First-principles data

Br1 Cl1 In2 O8 Sb4 (I4/mmm, #139) / SevenNet-l3i5 (machine-learned potential) (remark: doubtful: the cell and its end members may not have kept one structure) / InSb2O4Br–InSb2O4Cl mixing energy (P4/mmm endmembers as reference) 1.118 meV per atom